Computed values

When Zr<sub>4</sub>AsSe<sub>5</sub> [C2/m] ((001)-plane biaxial strain: +1.2%) is calculated with HSE06, the DOS within ~0.2 eV of E<sub>F</sub> is 0.310 states/eV per atom, the elastic strain energy is 3.266 meV per atom and the mean in-plane stress (negative in compression) is 1.805 GPa. When Ag<sub>3</sub>Pt [P6<sub>3</sub>/mmc] (initial space group P63/mmc) is calculated with r²SCAN, the ΔH<sub>f</sub> is 0.12 eV atom⁻¹.